DFT results

## Ti$_{4}$W$_{6}$O$_{25}$ [I-4]
r2SCAN+U results
K$_{0}$: 169 GPa

## YHf$_{3}$N$_{2}$ [P6$_{3}$/mmc]
LDA results
cell volume per atom: 15.5 Å³/atom

## Hf$_{2}$Nb$_{3}$CuSi$_{3}$ [Pnma]
r²SCAN results
shear modulus μ: 98 GPa
elastic modulus: 249 GPa

## Sr$_{4}$Al$_{2}$Ge$_{2}$S$_{3}$ [P-3m1]
r2SCAN+rVV10 results
ΔH$_{f}$: -1.58 eV atom⁻¹

## Li$_{5}$CuO$_{4}$ [C2/m]
r²SCAN results
optical dielectric constant calculated with r2SCAN: 4.05

## CuZnRhO$_{3}$ [R3m], (11-20) surface
r²SCAN results
valence band maximum below the vacuum level: 4.92 eV

## Li$_{2}$TiN$_{2}$ [Ibca], (211) surface
r²SCAN results
γ$_{surf}$: 1.77 J/m^2

## Fe$_{7}$Cu$_{6}$Si$_{3}$ [P4/mmm]
r²SCAN results
crystal density: 7.80 g/cc
cohesive energy per atom: 4.49 eV atom⁻¹
DOS(E$_{F}$): 0.36 per eV per atom

## Co$_{24}$Ni$_{5}$ [I-43m]
r²SCAN results
cell volume per atom: 10.9 Å³/atom

## VTc2Sb [Fm-3m], (211) surface
r2SCAN+rVV10 results
γ$_{surf}$: 2.53 J/m^2

## Ni$_{2}$MoO$_{6}$ [Pbcn], element: O
r2SCAN+U results
formation energy of a surface O vacancy: 0.63 eV

## WSi$_{2}$ (tungsten silicide) [Cccm]
r²SCAN results
net spin moment: 0.00 μB/atom

## MgCdBe2S4 [Pc]
HSE06 results
calculated smallest direct band-gap energy E$_{g}$,dir: 4.21 eV

## K$_{3}$AlTe$_{3}$ [P2$_{1}$/c]
r2SCAN+rVV10 results
effective static dielectric constant seen by a point charge: 7.2

## La2MgTiO6 [P21/c]
r²SCAN results
ΔH$_{f}$: -3.57 eV atom⁻¹

## Sr$_{26}$Zn$_{12}$HfO$_{40}$ [Cm]
r²SCAN results
K$_{0}$: 92 GPa